First-principles data

C8H9NS [P21/c] was studied in r2SCAN+rVV10, where its electron mass (at 2° from the normal to the bc plane) equals 4.2 m_e, its electron mass (along b) equals 20 m_e and its electron mass (at 2° from c) equals 23 m_e. Within r2SCAN meta-GGA, CaTi(PO4)2 [C2/c] is found to have an electron mass (along b) of 1.7 m_e and an electron mass (at 13° from the normal to the bc plane) of 40 m_e. Within r2SCAN meta-GGA, K2Cu2ThS4 [C2/m] is found to have an electron mass (along c) of 0.68 m_e, an electron mass (along b) of 0.72 m_e and an electron mass (normal to the bc plane) of 20 m_e. CaFe3(CO3)4 [R3] was studied in r2SCAN+U, where its electron mass (in the ab plane) equals 7.0 m_e and its electron mass (along c) equals 9.3 m_e. Within r2SCAN+rVV10, Rb2Sc2UTe6 [C2/m] is found to have an electron mass (along a) of 3.7 m_e and an electron mass (along b) of 6.1 m_e. Within r2SCAN meta-GGA, TmAc3P2N6 [P-3m1] is found to have an electron mass (in the ab plane) of 0.68 m_e and an electron mass (along c) of 0.73 m_e. In2Te2Se [Cc] was studied in r2SCAN+rVV10, where its electron mass (normal to the bc plane) equals 0.15 m_e, its electron mass (along b) equals 0.16 m_e and its electron mass (along c) equals 0.17 m_e. Within r2SCAN meta-GGA, BaGd2CuO5 [Pnma] is found to have an electron mass (along b) of 6.0 m_e and an electron mass (along a) of 14 m_e. GaP [P4_2/mnm] was studied in r2SCAN meta-GGA, where its electron mass (in the ab plane) equals 0.25 m_e and its electron mass (along c) equals 0.38 m_e. In the lab, GaP (F-43m) shows an electron mass of 0.25 m_e (n-type, cyclotron mass, B along [100], pulsed-field cyclotron resonance). In the lab, GaP (zincblende, F-43m) shows an electron mass of 0.35 m_e. Within r2SCAN+rVV10, K2SmYS4 [P2/m] is found to have an electron mass (along b) of 0.52 m_e, an electron mass (along a) of 0.54 m_e and an electron mass (normal to the ab plane) of 0.75 m_e. Within r2SCAN meta-GGA, Cu2TiS3 [Cc] is found to have an electron mass (normal to the ab plane) of 1.1 m_e, an electron mass (along a) of 1.9 m_e and an electron mass (along b) of 2.3 m_e. BeMnGa4Se8 [P-4] was studied in r2SCAN meta-GGA, where its electron mass (in the ab plane) equals 0.37 m_e and its electron mass (along c) equals 0.58 m_e.